Computed values

Compound; Symmetry; Functional; Result
Cl3CsInRb; #12; r²SCAN+rVV10; computed electronic band gap 1.62 eV
ScTiFe2; P4/mmm; DFT (r2SCAN); absorptive part ε_2 of the interband dielectric function averaged from 800 to 2500 nm 23